First-principles data

1. usovite (Ba2CaMgAl2F14): DFT (r2SCAN) highest phonon frequency 713 cm-1, highest longitudinal phonon frequency at gamma 713 cm-1, mean phonon frequency 301 cm-1, Debye temperature of the mean phonon frequency 578 K, widest phonon gap 37 cm-1, zero point energy 56.1 meV/atom
2. InOCl [Pmmn], conduction electrons: r2SCAN+SOC highest power factor over relaxation time (300 K) 2.4 ×10¹⁰ W/(m K² s), highest power factor over relaxation time (600 K) 6.7 ×10¹⁰ W/(m K² s), highest power factor over relaxation time (900 K) 12 ×10¹⁰ W/(m K² s)
3. Cu3In3O8 [P21/c]: DFT (r2SCAN) mean phonon frequency (Cu) 234 cm-1, mean phonon frequency (In) 166 cm-1, mean phonon frequency (O) 439 cm-1
4. Pr2Be2GeO7 [P-421m]: DFT (r2SCAN) (remark: signs depend on the cell's orientation) piezoelectric stress coefficient (e14) 0.20 C/m², piezoelectric stress coefficient (e36) 0.23 C/m²
5. body-centered cubic Ag3PO4, holes: r2SCAN+SOC (remark: The undoped crystal's own electrons and holes change the coefficient by 10 μV/K or more up to 10¹⁸ per cm³ at 600 K and up to 10²⁰ at 900 K, and the second set's often at heavier doping and lower temperature too. Those values, of which some even have their sign reversed, hang on the gap, and on giving electrons and holes the same relaxation time. r2SCAN usually makes a gap too narrow. HSE06 gives these bands a gap of 1.76 eV) Seebeck coefficient at 300 K (doping 1e+18 per cm³) 655 μV/K, Seebeck coefficient at 300 K (doping 1e+19 per cm³) 457 μV/K, Seebeck coefficient at 300 K (doping 1e+20 per cm³) 264 μV/K, Seebeck coefficient at 300 K (doping 1e+21 per cm³) 109 μV/K
6. Ba4CoRe2O12 [R-3m], absolute temperature 300 K: r2SCAN+U lattice thermal conductivity 3.1 W/(m K), isotopically pure lattice thermal conductivity 3.1 W/(m K), lattice thermal conductivity in 100 nm grains 2.5 W/(m K), lattice thermal diffusivity 1.3 mm²/s, isochoric heat capacity 2.40 MJ/(m³ K), heat capacity weighted anharmonic linewidth percent of frequency 2.1
7. BaSrCaWO6 [P-1], holes: HSE06+SOC (remark: The holes are so heavy that they may hop rather than move in bands, which the calculation assumes) highest power factor over relaxation time (300 K) 16 ×10¹⁰ W/(m K² s), highest power factor over relaxation time (600 K) 18 ×10¹⁰ W/(m K² s), highest power factor over relaxation time (900 K) 19 ×10¹⁰ W/(m K² s)
8. La3TiAs5 [P63/mcm]: r2SCAN+SOC (remark: The undoped crystal's own electrons and holes change the coefficient by 10 μV/K or more up to 10²¹ per cm³ at 300 K, up to 10²¹ at 600 K and up to 10²¹ at 900 K, and the second set's often at heavier doping and lower temperature too. Those values hang on the overlap, and on giving electrons and holes the same relaxation time. r2SCAN can close a real gap. HSE06 gives these bands no gap) undoped carriers of each sign (300 K) 1.7e+21 per cm³, undoped carriers of each sign (600 K) 1.7e+21 per cm³, undoped carriers of each sign (900 K) 1.8e+21 per cm³
9. CdSe [R3m]: r2SCAN+rVV10 thermal expansion at 300 K (a) 2.9 ppm/K, thermal expansion at 300 K (b) 2.9 ppm/K, thermal expansion at 300 K (c) 2.2 ppm/K [expt.: CdSe (wurtzite, P63mc): linear thermal expansion coefficient = 4.4 10⁻⁶/K (in the basal plane, 300 K), linear thermal expansion coefficient = 2.45 10⁻⁶/K (along c, 300 K)]
10. La2Ni2O5 [C2/c]: r2SCAN+U percent change of axes for 1 percent of volume (a) 0.18, percent change of axes for 1 percent of volume (b) 0.47, percent change of axes for 1 percent of volume (c) 0.37
11. Li4Zn(NH2)6 [C2221]: DFT (r2SCAN) highest phonon frequency 3509 cm-1, mean phonon frequency 1042 cm-1, Debye temperature of the mean phonon frequency 2000 K, widest phonon gap 1790 cm-1, zero point energy 193.9 meV/atom, isochoric specific heat at 298 K 1.60 J/(g K)
12. Zn(AsF6)2 [P-1]: r2SCAN and r2SCAN+rVV10 highest polar longitudinal frequency 790 cm-1